Computed values

Task: estimate the HSE06 at r2SCAN's lattice result for the Ti_Si-C_Si associate in 4H-SiC (4H, q = -1, C1 defect symmetry).
Answer: mean distance from C to 2 C neighbours (for the defect's C, 96-site cell, one k-point) 1.620 Å